Q: What does HSE06 hybrid DFT give for the (100) surface of VHfTaC3 (I4mm) (7.8 Å film)?
A: The DOS near EF (about ±0.2 eV) is 0.254 states/eV per atom.

Task: estimate the HSE06 hybrid DFT result for the (100) surface plane of BaNbRhAs2 (barium niobium rhodium arsenide) (I-4m2) (8.2 Å thick film).
Answer: DOS near EF (about ±0.2 eV) 0.552 states/eV per atom

Task: estimate the r2SCAN meta-GGA result for the (100) surface plane of Sr2AlO4 (strontium aluminum oxide) (I4/mmm) (9.4 Å thick film).
Answer: DOS near EF (about ±0.2 eV) 0.909 states/eV per atom

Task: estimate the WC result for the (100) surface of V5Al3 (I-4m2) (7.4 Å film).
Answer: DOS near EF (about ±0.2 eV) 1.021 states/eV per atom